According to LDA, tetragonal La₂Ni₄ZnAl₃ (P-4m2) (remark: doubtful: it includes the strain energy of another functional's geometry) has an E_f of -0.46 eV atom⁻¹.
At the HSE level, rhombohedral AgZn₅Ga₄ (R-3m) shows a calculated band gap of 0.00 eV.
At the LDA level, CO₂ phase III (at 2 GPa) shows an average electron effective mass of 1.24 mₑ.
According to r²SCAN, rhombohedral Ca₂LaAg₂Ga₇ (R-3m) has a density of states within about 0.4 eV of the Fermi energy of 0.351 states/eV per atom.